First-principles data

Within r2SCAN meta-GGA, a sheet of W3TeSe5 (remark: doubtful) is found to have an electron affinity of 3.49 eV.

A (001)-oriented film of WGeSi (~12 Å slab cut parallel to the {101} planes of the tetragonal parent structure) was studied in DFT-LDA, where its work function equals 5.10 eV.